{"formula": "diamond NV⁻ (back-site Si, ¹³C abundance 0.555%, ²⁹Si abundance 10%) at strain ε = (+0.5, +0.5, 0)%", "xc": "r²SCAN with core polarisation", "isotropic ¹³C hyperfine coupling constant A_iso at C1 [MHz]": 151}